Simulation summary

| Crystal | Symmetry | System | Method | E<sub>vac</sub> − E<sub>F</sub> [eV] |
|---|---|---|---|---|
| GdMgSn | I4/mmm | (112) surface | r2SCAN | 4.06 |